compound, symmetry, method, heat of formation [eV per atom]
PbSnSTe, R3m, DFT (r2SCAN), -0.4